hydroxylated m-HfO2(-111) with terminal and bridging OH coverages of 2.3 and 2.3 nm⁻², surface Hf atom (bonded to 6 O, and to I of the adsorbate; 1.8 Å below the adsorbate-free surface's top heavy atom) beside the adsorbed product of the step O-H* + O-HfI3* → (O)2HfI2* + HI (earlier: HfI4 binds at O-H and loses I as HI), coverage 0.76 × 10¹⁴ cm⁻²; r2SCAN on r2SCAN+rVV10 geometries (remark: the product may have lower forms); Bader charge of Hf (ground state) 2.61 e; Bader charge of Hf (with the core hole, counting its charge) 2.71 e